m-ZrO2, niobium-fluorine pair (Nb_Zr–F_i), charge -1, spin 1/2, about C1 symmetry, nucleus: Zr with 7 O at 2.04 to 2.30 Å, 3.8 Å from the atom with the most spin by DD-PBE0 on HSE06 geometries (remark: not checked against measurements) → e²qQ/h (⁹¹Zr) -28.4 MHz